When Ge on Hf's site in amorphous Hf41Si11N48 (mean over sites) is calculated with RPBE on r2SCAN geometries (remark: not checked against measurements; a learned potential made the glass; some hops differ from the host atom's; sites were chosen for an easy hop of the host's atom), the Eb(solute–V_Hf), neighbouring pair, positive for attraction is -0.39 eV and the Q − Q_self for the vacancy hop, with Hf as the self-diffusing atom (barrier difference less binding) is -0.85 eV. We ran RPBE on r2SCAN geometries on In on Hf's site in amorphous Hf41Si11N48 (mean over sites) (remark: not checked against measurements; a learned potential made the glass; some hops differ from the host atom's; sites were chosen for an easy hop of the host's atom) and found that its Eb(solute–V_Hf), neighbouring pair, positive for attraction is 0.01 eV. When Ir on Hf's site in amorphous Hf41Si11N48 (mean over sites) is calculated with RPBE on r2SCAN geometries (remark: not checked against measurements; a learned potential made the glass; some hops don't start from their lowest state; only 1 site gave a value; sites were chosen for an easy hop of the host's atom), the Eb(solute–V_Hf), neighbouring pair, positive for attraction is -0.34 eV and the Q − Q_self for the vacancy hop, with Hf as the self-diffusing atom (barrier difference less binding) is -0.31 eV.